Formula & System & Functional & Remark & Result \\
\hline
a free-standing (001) film of 8 cation layers cut from polar orthorhombic (Pca21) ZrO2 & polar axis c, with 1 × (F⁻ added on the positive face and O replaced by F on the negative face) per 27 Å² cell & r2SCAN on r2SCAN+rVV10 geometries & not checked against measurements; rough, as the bare film leaves this phase & per-pair energy of placing charges on the bare film's surfaces by reaction with HF and elimination of H₂O (negative means energetically favourable) -1.287 eV \\
free-standing (100) slab of antipolar orthorhombic (Pbca) Hf₀.₅Zr₀.₅O₂ with 6 cation layers & 10.0 x 5.2 x 5.1 Å reference cell for hkl, interleaved Hf and Zr planes, top and bottom surfaces each with 1 H₂O adsorbed per 27 Å² cell & r2SCAN on r2SCAN+rVV10 geometries & the same calculation in r2SCAN+rVV10 missed its lab check; the bare film is only metastable & binding energy per adsorbed H₂O relative to the pristine film (negative for favorable binding) -1.889 eV \\